formula	space group	functional	result
Th(SO4)(SeO4)	I-4m2	DFT-HSE06	calculated min. direct gap 6.29 eV
orthorhombic HgCuSeI	Pna2₁, orthorhombic	HSE06+D3	calculated min. direct gap 1.64 eV; mass density 7.25 g/cm^3; E_compound − E_competing phases -2 meV per atom